Computed values

Sn2BeZnCs4Te8 in P4_2/nnm; r²SCAN+rVV10; crystallographic density Dx: 5.22 g cm⁻³; decomposition energy (negative if stable): 19 meV/atom; cohesive energy: 3.00 eV per atom
LaLi3F6 in P2_1/m; r²SCAN+U; formation energy: -3.67 eV per atom
ZnBaBr4 in Pnna; r²SCAN; average volume per atom: 33.5 A^3/atom
Mg12SeS22 in P3; HSE06; magnetization M: 0.00 μ_B/atom
Al9Ga6ZrLi4 in R-3m; r²SCAN; average volume per atom: 16.2 A^3/atom
CsTiO10N3 in P2_1; r²SCAN; modulus of elasticity in shear: 4 GPa; E-modulus: 9 GPa
Zr4ScLi2Se8 in C2/m, (40-1) face; r²SCAN; surface energy γ: 0.51 J/m2
SrLiP in P6_3/mmc; r²SCAN+rVV10; modulus of elasticity in shear: 41 GPa; E-modulus: 96 GPa